Calculated properties

Al$_{8}$Ir$_{4}$V$_{3}$ [Pm-3m]
functional: r2SCAN
density of states at the Fermi energy: 0.52 per eV per atom

Ti2(PO4)2(SeO4) [Cc]
functional: r2SCAN
m$_{e}$*: 6.90 mₑ